First-principles data

[HSE06 hybrid DFT] rhombohedral HgZn₅Te₆ (R3): calculated width of the largest electronic gap close to EF = 1.722 eV, calculated HOMO-LUMO energy gap ΔEHL = 1.722 eV